## hydrogen at the coincidence-lattice interface of molybdenum (110) with the (0001) face of β-phase Si3N4, one solute atom per 1.05 nm², matched at 15:2 surface cells, rotated by 19.5°, Si3N4 strained by 3.6% and 1.5%
RPBE results
remark: not checked against measurements; an idealized interface, with no sites tried inside the Si3N4
solute trapping energy at the most stable trap site relative to an interstitial site in bulk Mo, negative if trapped: -1.02 eV

## gas-phase reaction Al(iPr-amd)(CH3)2 → Al(CH3CH(CH3)NC(CH2)NCH(CH3)CH3)(CH3) + CH4, iPr-amd: N,N'-diisopropylacetamidinate
transition-state theory on PBE0-D3(BJ) with Lindemann falloff results
remark: the same calculation in ωB97M-V missed its lab check on main-group rates
lg(k/s⁻¹) at 300 °C in 100 Pa of N2: -10.8